Calculated properties

Al2WO6 (P-31m)
functional: HSE06 hybrid DFT
calculated energy gap: 3.89 eV

Sr3As2 (tristrontium diarsenide) (Cmcm), nonmagnetic calculation
functional: r2SCAN meta-GGA
calculated energy gap: 0.83 eV